CaMgV2O7 (C2) by r²SCAN -> formation energy -2.9 eV per atom